First-principles data

Sc2InN3 [P-3m1] (at p = 2 GPa) was studied in r²SCAN, where its volume strain εV equals -0.953 %. When unstrained MgTe (wurtzite, P63mc) is measured, the density is 3.85 g/cm³. magnesium telluride (MgTe) [F-43m] (-2.4% [001] uniaxial strain) was studied in r²SCAN, where its mass per unit volume equals 3.760 g/cm3, its mean nearest-neighbor separation equals 2.794 angstrom, its shortest bond length from Mg to its first coordination sphere equals 2.794 angstrom, its longest Mg–X distance (X = first-shell neighbor) equals 2.794 angstrom and its mean lateral strain ε_lat equals 0.954 %.